Calculated properties

At the PBEsol level, a monolayer of TaOF$_2$ isostructural with NbOI$_2$ (zero polar displacement, variable-cell relaxed) (remark: not checked against measurements; it has no polar well) shows an E$_{tot}$ − E$_{tot}$(polar) of 0.0 meV per 8-atom cell.